| Compound | Space group | Functional | Result |
|---|---|---|---|
| HoNiGe3 | Cmmm | r²SCAN | (ρλ)_max (worst transport axis) 51.8 ×10⁻¹⁶ Ω m² |
| tetragonal MnNi<sub>4</sub> | I4/m | r²SCAN | bulk elastic modulus 188 GPa |
| tetragonal Ti<sub>2</sub>Sb | P4/nmm | r²SCAN | magnetization M 0.00 Bohr magnetons per atom |
| tetragonal SrPd<sub>2</sub>SnSi | P4/nmm | r²SCAN | nearest-neighbour Pd–Si distance 2.42 Å; nearest-neighbour Pd–Sn distance 2.80 Å; nearest-neighbour Sr–Pd distance 3.31 Å |